According to rev-vdW-DF2, SiHSiH(ads) on Mo(321) has a shortest adsorbate-to-substrate Si–Mo bond distance of 2.51 Å, a shortest adsorbate-to-substrate H–Mo bond distance of 1.90 Å, a longest Si-H bond length in the adsorbate of 1.71 Å and a length of the Si–Si bond in the adsorbed state of 2.62 Å.